- orthorhombic CaYZn10 in Pmmm, no. 47, Zn-site Li (site 2 of 5), site fraction 1/20: r2SCAN meta-GGA unit-cell parameter a 4.168 Å, lattice constant b 5.252 Å, cell parameter along the c axis 9.269 Å, average distance from the impurity site to the 8 nearest atoms 2.655 Å, relative change in mean atomic volume 0.333 %
- trigonal C3Ge10Si3 in P3m1, no. 156, neutral Si vacancy defect (next to 4 Ge), 48-atom host supercell: r2SCAN meta-GGA (remark: doubtful: a label or description may not fit the structure that was computed) average nearest-neighbor outward relaxation at the defect site -0.554 Å